Simulation summary

Within r2SCAN+SOC, hole-type charge carriers in tetragonal AgAlSiS₄ [I-4, no. 82] is found to have a (S²σ/τ)_max at T = 300 K of 24 ×10¹⁰ W/(m K² s), a (S²σ/τ)_max at T = 600 K of 38 ×10¹⁰ W/(m K² s) and a (S²σ/τ)_max at T = 900 K of 39 ×10¹⁰ W/(m K² s).

N-type conduction in rhombohedral Sb₂Se₂S [R3m, no. 160] was studied in r2SCAN+SOC (remark: The undoped crystal's own electrons and holes change the coefficient by 10 μV/K or more up to 10¹⁸ per cm³ at 600 K and up to 10¹⁹ at 900 K, and the second set's often at heavier doping and lower temperature too. Those values hang on the gap, and on giving electrons and holes the same relaxation time. r2SCAN usually makes a gap too narrow. HSE06 gives these bands a gap of 0.55 eV), where its (S²σ/τ)_max at T = 300 K equals 10 ×10¹⁰ W/(m K² s), its (S²σ/τ)_max at T = 600 K equals 33 ×10¹⁰ W/(m K² s) and its (S²σ/τ)_max at T = 900 K equals 59 ×10¹⁰ W/(m K² s).

Within r2SCAN+SOC, hole-type charge carriers in tetragonal Sr₅OS₄ [I4, no. 79] is found to have a (S²σ/τ)_max at T = 300 K of 13 ×10¹⁰ W/(m K² s), a (S²σ/τ)_max at T = 600 K of 37 ×10¹⁰ W/(m K² s) and a (S²σ/τ)_max at T = 900 K of 55 ×10¹⁰ W/(m K² s).

Within r2SCAN+SOC, n-type conduction in orthorhombic TaNiAs [Pnma, no. 62] (remark: The undoped crystal's own electrons and holes change the coefficient by 10 μV/K or more up to 10²⁰ per cm³ at 300 K, up to 10²¹ at 600 K and up to 10²¹ at 900 K, and the second set's often at heavier doping and lower temperature too. Those values, of which some even have their sign reversed, hang on the overlap, and on giving electrons and holes the same relaxation time. r2SCAN can close a real gap. HSE06 gives these bands no gap) is found to have a (S²σ/τ)_max at T = 300 K of 20 ×10¹⁰ W/(m K² s), a (S²σ/τ)_max at T = 600 K of 36 ×10¹⁰ W/(m K² s) and a (S²σ/τ)_max at T = 900 K of 22 ×10¹⁰ W/(m K² s).

Within HSE06+SOC, n-type conduction in triclinic RhPS₄ [P-1, no. 2] is found to have a (S²σ/τ)_max at T = 300 K of 11 ×10¹⁰ W/(m K² s), a (S²σ/τ)_max at T = 600 K of 25 ×10¹⁰ W/(m K² s) and a (S²σ/τ)_max at T = 900 K of 33 ×10¹⁰ W/(m K² s).

Hole-type charge carriers in rhombohedral InAlAs₂ [R3m, no. 160] was studied in r2SCAN+SOC, where its maximum power factor per unit relaxation time (PF/τ) for Seebeck magnitudes ≥ 100 μV/K at 300 K equals 5.3 ×10¹⁰ W/(m K² s) and its maximum power factor per unit relaxation time (PF/τ) for Seebeck magnitudes ≥ 100 μV/K at 600 K equals 21 ×10¹⁰ W/(m K² s).

Holes in Ag2In2TeSe3 [C2] was studied in r2SCAN+SOC (remark: The undoped crystal's own electrons and holes change the coefficient by 10 μV/K or more up to 10¹⁸ per cm³ at 600 K and up to 10¹⁹ at 900 K, and the second set's often at heavier doping and lower temperature too. Those values, of which some even have their sign reversed, hang on the gap, and on giving electrons and holes the same relaxation time. r2SCAN usually makes a gap too narrow. HSE06 gives these bands a gap of 0.85 eV), where its maximum power factor per unit relaxation time (PF/τ) for Seebeck magnitudes ≥ 100 μV/K at 300 K equals 6.1 ×10¹⁰ W/(m K² s).

N-type conduction in orthorhombic AsPO₅ [P2₁2₁2₁, no. 19] was studied in r2SCAN+SOC, where its (S²σ/τ)_max at T = 300 K equals 3.0 ×10¹⁰ W/(m K² s), its (S²σ/τ)_max at T = 600 K equals 8.1 ×10¹⁰ W/(m K² s) and its (S²σ/τ)_max at T = 900 K equals 14 ×10¹⁰ W/(m K² s).